Q: What does LAK on r2SCAN geometries give for an O atom (bonded to 3 Ga; 3.03 Å from the defect) at an O vacancy (charge 0; the missing O was bonded to 3 In; nearest metals In at 1.7 Å, In at 2.1 Å, In at 2.4 Å, Ga at 2.9 Å and Ga at 3.5 Å) in melt-quenched amorphous InGaZnO4 (quench rate 3 K/ps) (remark: such values missed their lab check; a learned potential made the glass)?
A: The quadrupole coupling C_Q of ¹⁷O is 4.87 MHz.